First-principles data

B2 PdCu, (111) surface plane, Pd termination above Cu by r2SCAN → WF 4.6 eV
K5AgO2S [P4/mmm], O-site vacancy (VO) by r2SCAN+rVV10 with HSE06 band edges (remark: further charges may be stable) → ZPL (e⁻ capture at q = +1) 1.63 eV, reorganisation energy λ for electron capture by a centre of charge +1 0.52 eV, mean phonon energy of the q → q − 1 electron-capture transition with q = +1 46 meV, lower limit on the Huang–Rhys factor for electron capture by a center of charge +1 11.3, classical activation energy for non-radiative electron capture by a centre of charge +1 0.60 eV, photoluminescence peak energy for radiative recombination of a conduction-band electron with the defect in charge state +1 1.11 eV